1. B2 MnPd (Pm-3m, #221), shear strain of +1.8% between the [110] and [001] directions: MACE-MPA-0 (machine-learned potential) (remark: not the ground state) strain energy per atom 1.369 meV/atom, shear stress σ<sub>s</sub> 1.605 GPa
2. Ca<sub>3</sub>Ga<sub>2</sub>As<sub>4</sub> (C2/c, #15): DFT (LDA) (remark: doubtful: it includes the strain energy of another functional's geometry) formation energy from the elements -0.87 eV/atom
3. CaPtAs (P-6m2, #187): rSCAN DOS near E<sub>F</sub> (about ±0.2 eV) 0.434 states/eV per atom
4. ordered Na<sub>0.5</sub>Li<sub>0.5</sub>O (P6<sub>3</sub>/mmc, #194): DFT-PBEsol compression modulus 64 GPa
5. Sc<sub>2</sub>HfInC (P4/mmm, #123), +1.5% uniaxial strain parallel to [110]: DFT-r2SCAN average volume per atom 18.6 Å³/atom
6. Mo<sub>2</sub>Pt<sub>3</sub>Ag<sub>3</sub> (Amm2, #38): MACE-MPA-0 (machine-learned potential) (remark: without LO-TO splitting) maximum zone-center phonon frequency (no LO-TO splitting) 196 cm⁻¹
7. YCuOSe (P4/nmm, #129), at p = 7.5 GPa: DFT-r2SCAN relative change in volume ΔV/V<sub>0</sub> -6.981 %
8. ordered Cd<sub>0.75</sub>Hg<sub>0.25</sub>BiAs (P3m1, #156): DFT-HSE06 average volume per atom 27.0 Å³/atom